At the PBEsol level, triclinic Mg₂Ag₂Ga₂SeS₅ (P1) shows a me* of 0.17 m0.
At the HSE06+D3(BJ) level, monoclinic BiIn₂LaTe₆ (Cm) shows a me* of 0.23 m0.
According to r2SCAN+D3(BJ), rhombohedral YMg₂SbO₆ (R3) has a me* of 0.46 m0.
At the r2SCAN level, CaYPS (R3m) shows a me* of 0.32 m0.
According to r2SCAN, rhombohedral Sr₂AuN (R3̄m) (remark: doubtful) has a me* of 0.24 m0.
According to r2SCAN, monoclinic Rb₃Tl₂InO₆ (C2/m) has a me* of 0.31 m0.
At the r2SCAN level, Zr2Pt2GeSi (R3m) shows a me* of 1.13 m0.
At the PBEsol level, half-Heusler titanium cobalt antimonide (+1.5% biaxial strain in the (001) plane, other dimensions held) (remark: doubtful) shows a me* of 2.17 m0.
At the LAK level, monoclinic PbCd₃SeS₃ (Cm) shows a me* of 0.48 m0.
According to HSE06+D3(BJ), tetragonal antiperovskite Li₂HOCl has a me* of 0.50 m0.
According to PBEsol, HfGe5N8 (I-4) has a me* of 0.22 m0.
According to PBEsol, Fr4K2IBr5 (Cm) has a me* of 0.33 m0.
At the r2SCAN level, orthorhombic YCuSnS₃ (Ama2) shows a me* of 0.88 m0.
At the rMS-RPBEl level, rhombohedral Cd₃ZnTe₄ (R3m) shows a me* of 0.08 m0.
At the r2SCAN+D3(BJ) level, CsGeSbI6 (P312) shows a me* of 0.66 m0.
At the r2SCAN level, trigonal PbHgSSe (P3m1) (remark: doubtful) shows a me* of 0.26 m0.